Calculated properties

| Formula | Space group | System | Method | Remark | Result |
|---|---|---|---|---|---|
| cubic CsO₄Cl | - | under uniaxial strain of +1% in the [110] direction, other dimensions fixed | GGA-PBE | doubtful | hole effective mass mh* harmonically averaged over directions 4.350 m_0 |
| NaLiAl₂Se₄ | C222₁, orthorhombic | - | GGA-PBE | - | hole effective mass mh* harmonically averaged over directions 0.879 m_0 |
| ScAlN₂ | P4̄m2, tetragonal | - | PW91 | - | hole effective mass mh* harmonically averaged over directions 1.931 m_0 |
| germanium(IV) oxide (GeO₂) | Pccn, orthorhombic | (001) plane strained biaxially by +4.5% | GGA-PBEsol | doubtful | hole effective mass mh* harmonically averaged over directions 2.474 m_0 |
| BiIn₂GaO₆ | R3, rhombohedral | - | GGA-PBE | doubtful | hole effective mass mh* harmonically averaged over directions 1.994 m_0 |
| Ca₂TiSnO₆ | P4/mmm, tetragonal | under 12 GPa | GLLB-SC | doubtful | hole effective mass mh* harmonically averaged over directions 1.110 m_0 |
| CsAuSe | Cmcm | +2.25% biaxial strain in the (001) plane, other dimensions held | r²SCAN | - | hole effective mass mh* harmonically averaged over directions 0.890 m_0; E(ε) − E(0) 3.294 meV per atom; mean in-plane normal stress in the tension-positive convention 0.636 GPa |
| SnGeSb₄Te₈ | - | 2D slab, +2% uniaxial strain along the shortest lattice vector | rev-vdW-DF2 | - | hole effective mass mh* harmonically averaged over directions 0.434 m_0 |
| Pb₃Hg₃Zn₂Se₈ | Cmm2, orthorhombic | - | GGA-PBEsol | - | hole effective mass mh* harmonically averaged over directions 0.591 m_0 |
| WMoS₂Se₂ | Cm, monoclinic | +3.6% [001] uniaxial strain | GGA-PBE | - | hole effective mass mh* harmonically averaged over directions 0.668 m_0 |
| CsAuAgCl3 | Ama2 | +3.6% biaxial strain in the (001) plane, other dimensions held | GGA-PBE | - | hole effective mass mh* harmonically averaged over directions 3.895 m_0; E(ε) − E(0) 2.819 meV per atom; mean in-plane normal stress in the tension-positive convention 0.321 GPa |
| tetragonal perovskite barium metatitanate | - | -0.5% [001] uniaxial strain | vdW-DF-cx | doubtful | hole effective mass mh* harmonically averaged over directions 1.148 m_0 |
| Sr2PbO4 | Pbam | - | GGA-PBEsol | - | hole effective mass mh* harmonically averaged over directions 2.397 m_0 |
| ScGaO₃ | R3c, rhombohedral | -2% [0001] uniaxial strain | GLLB-SC | doubtful | hole effective mass mh* harmonically averaged over directions 1.144 m_0 |
| Sn₂GeSiO₈ | P2/m, monoclinic | (001) plane strained biaxially by +4.5% | GGA-PBEsol | - | hole effective mass mh* harmonically averaged over directions 3.164 m_0; E(ε) − E(0) 40.52 meV per atom; mean in-plane normal stress in the tension-positive convention 13.82 GPa |
| Pb2TiSnO6 | Pmm2 | - | GGA-PBE | - | hole effective mass mh* harmonically averaged over directions 0.632 m_0 |
| PbZrO₂Se | P4/mmm, tetragonal | under 12 GPa | GGA-PBE | - | hole effective mass mh* harmonically averaged over directions 0.166 m_0 |
| Si2GeN4 | P21/m | -2.4% biaxial strain in the (100) plane | GGA-PBEsol | doubtful | hole effective mass mh* harmonically averaged over directions 1.411 m_0 |
| In₄Se₃S | - | 2D slab | GGA-PBE | doubtful | hole effective mass mh* harmonically averaged over directions 4.292 m_0 |
| lunar caustic (AgNO₃) | R3m, rhombohedral | fixed KNO₃ cell | LAK | doubtful: it relaxed to a cell whose proportions differ from the given one's by over 8% | hole effective mass mh* harmonically averaged over directions 2.856 m_0 |
| YPb2TaO6 | Pmm2 | - | r²SCAN | doubtful | hole effective mass mh* harmonically averaged over directions 0.683 m_0 |
| CaMgZnN2 | P2/c | on the lattice of SrMgZnN2 | GGA-PBE | - | hole effective mass mh* harmonically averaged over directions 0.325 m_0 |
| aluminium trichloride (AlCl₃) | C2/m, monoclinic | under 4 GPa | PBE+D3 | - | hole effective mass mh* harmonically averaged over directions 1.296 m_0 |
| Zr₃HfO₈ | P4/mmm, tetragonal | under 4.5 GPa | LDA | doubtful | hole effective mass mh* harmonically averaged over directions 0.706 m_0 |
| Cd₅HgS₆ | P3m1, trigonal | - | GLLB-SC | - | hole effective mass mh* harmonically averaged over directions 0.417 m_0 |
| HfSiN₂O | Cc, monoclinic | - | revPBE | doubtful | hole effective mass mh* harmonically averaged over directions 1.909 m_0 |
| strontium titanium trioxide (SrTiO₃) | P4mm, tetragonal | - | GGA-PBEsol | doubtful | hole effective mass mh* harmonically averaged over directions 1.150 m_0 |
| GeSn₂N₄ | P2₁/m, monoclinic | shear strain of +3.6% between the [100] and [010] directions | r2SCAN+D3(BJ) | doubtful | hole effective mass mh* harmonically averaged over directions 6.562 m_0 |
| WSO6 | P4mm | - | GGA-PBE | doubtful | hole effective mass mh* harmonically averaged over directions 1.492 m_0 |
| ScB₂N₃ | Fmm2, orthorhombic | - | r2SCAN+rVV10 | - | hole effective mass mh* harmonically averaged over directions 1.148 m_0 |
| SrTiGeO₅ | P2₁/c, monoclinic | - | GGA-PBEsol | doubtful | hole effective mass mh* harmonically averaged over directions 2.665 m_0 |
| glaserite-type K₃NaSe₂O₈ | - | - | GGA-PBEsol | doubtful | hole effective mass mh* harmonically averaged over directions 5.682 m_0 |